orthorhombic Al4TaTi (Amm2, no. 38) was studied in PBEsol, where its density of states N(E) averaged over approximately EF ± 0.2 eV equals 0.429 states/eV per atom.

Within PBEsol, the (110) surface plane of L21 SnTiRu2 (8.8 Å film) (remark: doubtful) is found to have a density of states N(E) averaged over approximately EF ± 0.2 eV of 0.580 states/eV per atom.

The (11-20) surface plane of hexagonal Ti2Zr (P-6m2, no. 187) (7.0 Å film) was studied in PBEsol, where its density of states N(E) averaged over approximately EF ± 0.2 eV equals 1.859 states/eV per atom.

Within r²SCAN, RuRh2CoAl4 (P4mm) is found to have a density of states N(E) averaged over approximately EF ± 0.2 eV of 0.265 states/eV per atom.

The (110) surface plane of L10 CuAu (P4/mmm, no. 123) (8.2 Å film) was studied in PBE (remark: doubtful), where its density of states N(E) averaged over approximately EF ± 0.2 eV equals 0.227 states/eV per atom.

Within AM05, trigonal TiNbN2 (P-3m1, no. 164) is found to have a density of states N(E) averaged over approximately EF ± 0.2 eV of 0.681 states/eV per atom and a mean Fermi velocity ⟨vF⟩ of 3.058 10⁵ m/s.

Within LDA, rhombohedral TaSnTiS6 (R3, no. 146) is found to have a density of states N(E) averaged over approximately EF ± 0.2 eV of 0.201 states/eV per atom.

Within PBE, the (001) surface plane of monoclinic Al3Ag (C2/m, no. 12) (4.8 Å film) is found to have a density of states N(E) averaged over approximately EF ± 0.2 eV of 0.385 states/eV per atom.